Calculated properties

DD-RSH-CAM with spin-orbit coupling gives CuLaBaTe3 (Pnma, #62) a calculated excess of the smallest direct bandgap over the fundamental bandgap at the DD-RSH-CAM level of 0.00 eV.
DD-RSH-CAM with spin-orbit coupling predicts that beta-hafnium molybdate (C2/c, #15) has a calculated excess of the smallest direct bandgap over the fundamental bandgap at the DD-RSH-CAM level of 0.06 eV.
DD-RSH-CAM with spin-orbit coupling predicts that CdMg2Se3 (Cc, #9) has a calculated excess of the smallest direct bandgap over the fundamental bandgap at the DD-RSH-CAM level of 0.00 eV.
DD-RSH-CAM with spin-orbit coupling predicts that GaMgAgSe3 (Cm, #8) has a calculated excess of the smallest direct bandgap over the fundamental bandgap at the DD-RSH-CAM level of 0.05 eV.
DD-RSH-CAM predicts that hexagonal lithium peroxide (P6_3/mmc, #194) has a calculated excess of the smallest direct bandgap over the fundamental bandgap at the DD-RSH-CAM level of 0.00 eV.
DD-RSH-CAM with spin-orbit coupling gives Zr2La2O5S2 (I4/mmm, #139) a calculated excess of the smallest direct bandgap over the fundamental bandgap at the DD-RSH-CAM level of 0.00 eV.
DD-RSH-CAM gives perovskite neodymium scandate (remark: 4f levels left out) a calculated excess of the smallest direct bandgap over the fundamental bandgap at the DD-RSH-CAM level of 0.03 eV.
DD-RSH-CAM with spin-orbit coupling gives MgZr2O5 (Cmcm) a calculated excess of the smallest direct bandgap over the fundamental bandgap at the DD-RSH-CAM level of 0.14 eV.
DD-RSH-CAM with spin-orbit coupling predicts that Na2W2O7 (sodium ditungstate) (P-1, #2) has a calculated excess of the smallest direct bandgap over the fundamental bandgap at the DD-RSH-CAM level of 0.04 eV.
DD-RSH-CAM with spin-orbit coupling gives BeLu2O4 (Pnma, #62) a calculated excess of the smallest direct bandgap over the fundamental bandgap at the DD-RSH-CAM level of 0.00 eV.
DD-RSH-CAM with spin-orbit coupling gives Rb2InTe2 (P21/c) a calculated excess of the smallest direct bandgap over the fundamental bandgap at the DD-RSH-CAM level of 0.06 eV.
DD-RSH-CAM with spin-orbit coupling gives AgCd2AlS4 (I-42m) a calculated excess of the smallest direct bandgap over the fundamental bandgap at the DD-RSH-CAM level of 0.03 eV.
DD-RSH-CAM with spin-orbit coupling gives Cu2ZnSiTe3S (P1) a calculated excess of the smallest direct bandgap over the fundamental bandgap at the DD-RSH-CAM level of 0.21 eV.
DD-RSH-CAM with spin-orbit coupling predicts that AlGaCu2Se2S2 (C2, #5) has a calculated excess of the smallest direct bandgap over the fundamental bandgap at the DD-RSH-CAM level of 0.00 eV.
DD-RSH-CAM predicts that Mg5(PO4)3F (P63/m) has a calculated excess of the smallest direct bandgap over the fundamental bandgap at the DD-RSH-CAM level of 0.10 eV.
DD-RSH-CAM with spin-orbit coupling predicts that Zn2HgMgS4 (I-42m, #121) has a calculated excess of the smallest direct bandgap over the fundamental bandgap at the DD-RSH-CAM level of 0.00 eV.